Computed values

Q: What does r²SCAN give for ZrHfPb₂O₆ (space group I4mm) ((110)-plane biaxial strain: +1%)?
A: The electron effective mass m* is 0.33 m₀.

Q: What does revTPSS give for AlSc₂BiO₆ (space group R3) (in the BiFe₂AlO₆ lattice)?
A: The electron effective mass m* is 0.83 m₀.